Calculated properties

formula	symmetry	theory	remark	highest zone-center phonon [cm⁻¹]
HgZnS2	I-42d	r²SCAN	without LO-TO splitting	316
HfTiO4	P2/c	r²SCAN	without LO-TO splitting	792